DFT results

CoPt$_2$ [P$\bar{6}$2m], Au substituting for Pt (Au$_\text{Pt}$) (12-fold site), 1 out of 18; OFR2; density of electronic states g(E) within roughly 0.4 eV on either side of the Fermi level 1.076 states/eV per atom; spin polarization around the Fermi energy -56.97 %; net spin magnetization integrated over the cell 24.49 μ_B; max. atomic spin moment m$_s$ 2.094 μ_B
Sc$_3$PdAl$_3$Si$_2$ [P31m]; GGA-PBEsol; density of electronic states g(E) within roughly 0.4 eV on either side of the Fermi level 0.435 states/eV per atom
MgIn$_2$Bi [P4/mmm], Cd substituting for In (Cd$_\text{In}$), 1 out of 16; GGA-PBEsol (remark: doubtful); density of electronic states g(E) within roughly 0.4 eV on either side of the Fermi level 0.428 states/eV per atom
La$_2$IrRhP$_2$O$_2$ [P$\bar{4}$m2]; BEEF-vdW; density of electronic states g(E) within roughly 0.4 eV on either side of the Fermi level 0.462 states/eV per atom
Sr$_3$Pt [P312], Ag substituting for Pt (Ag$_\text{Pt}$), 1 out of 6; r2SCAN meta-GGA; density of electronic states g(E) within roughly 0.4 eV on either side of the Fermi level 0.658 states/eV per atom
AlB2-type ZrB2 [P6/mmm], Ce substituting for Zr, 1 in 8; v2-sregTM; density of electronic states g(E) within roughly 0.4 eV on either side of the Fermi level 0.275 states/eV per atom
Ti$_2$NbPd$_8$ [P$\bar{1}$]; GGA-PBEsol; density of electronic states g(E) within roughly 0.4 eV on either side of the Fermi level 0.584 states/eV per atom
Y2Ru3Cu [R-3m], neutral Cu-on-Ru antisite, 24-atom cell; GGA-PBEsol; density of electronic states g(E) within roughly 0.4 eV on either side of the Fermi level 0.888 states/eV per atom
Y$_3$Al$_2$ [P4/mbm], neutral vacancy on the Y sublattice (V$_\text{Y}$) (4-fold site), periodic cell with 30 atoms; GGA-PBEsol; density of electronic states g(E) within roughly 0.4 eV on either side of the Fermi level 1.185 states/eV per atom
Sc6GeS5 [C2/m], Se substituting for S (site 3 of 3), 1 in 20; r2SCAN meta-GGA; density of electronic states g(E) within roughly 0.4 eV on either side of the Fermi level 0.445 states/eV per atom
ScCoBN [P4/nmm], In substituting for Sc, 1 in 8; HSE06 hybrid DFT; density of electronic states g(E) within roughly 0.4 eV on either side of the Fermi level 0.116 states/eV per atom
YScB4 [P6/mmm]; GGA-PBEsol; density of electronic states g(E) within roughly 0.4 eV on either side of the Fermi level 0.317 states/eV per atom
MoRu$_4$Al$_3$ [I4/mmm], Ir substituting for Ru (Ir$_\text{Ru}$), 1 out of 16; HSE06 hybrid DFT (remark: doubtful); density of electronic states g(E) within roughly 0.4 eV on either side of the Fermi level 0.217 states/eV per atom
CaNi$_4$O$_8$ [R$\bar{3}$m], Ag substituting for Ni (Ag$_\text{Ni}$) (site 1 of 2), 1 out of 8; BEEF-vdW; density of electronic states g(E) within roughly 0.4 eV on either side of the Fermi level 0.495 states/eV per atom; spin polarization around the Fermi energy 34.56 %; net spin magnetization integrated over the cell 2.897 μ_B; max. atomic spin moment m$_s$ 1.149 μ_B
Co$_2$Sn$_{13}$ [P$\bar{1}$]; HSE06 hybrid DFT; density of electronic states g(E) within roughly 0.4 eV on either side of the Fermi level 0.325 states/eV per atom
MoFeGa [P-62m]; HSE06 hybrid DFT; density of electronic states g(E) within roughly 0.4 eV on either side of the Fermi level 0.345 states/eV per atom